Calculated properties

Compound  Symmetry  Case  measured  Method  Result
rutile-type CrO2  -  (001) surface plane, 7.2 Å thick film  -  PBE  net spin moment 0.67 Bohr magnetons per atom
alpha-Al2O3  R-3c  (0001) surface, 4.3 Å film  Al2O3 (phase not stated): electron affinity 1.92 eV  PBE  electron affinity χ 2.15 eV
Li2PdGa  F-43m  -  -  LDA  density of states within about 0.2 eV of the Fermi energy 0.359 states/eV per atom; Fermi-surface average of v_F 8.564 10⁵ m/s
InGa3As2Sb2  P3m1  neutral Ga vacancy (site 2 of 3), under +1.6% of biaxial strain in the (0001) plane, 32-atom cell  -  PW91  maximum local spin moment 0.064 μ_B
InGa3N4  Cm  (010) surface plane, 8.2 Å thick film  -  r2SCAN+D3(BJ)  electron affinity χ 4.27 eV
SiGeO4  Cmmm  (010) surface plane, 15.5 Å thick film  -  HSE06@PBE  electron affinity χ 5.21 eV
RuPtCu2Al4  Cmm2  Fe substituting for Al (site 1 of 3), 6.25% Fe  -  PBE  density of states within about 0.4 eV of the Fermi energy 0.196 states/eV per atom; spin polarisation of the electronic states near the Fermi level -30.96 %; net spin magnetic moment per cell 3.788 μ_B; maximum local spin moment 2.819 μ_B
LiSrB3S6  Cc  -  -  PBE0  computed electronic band gap 4.70 eV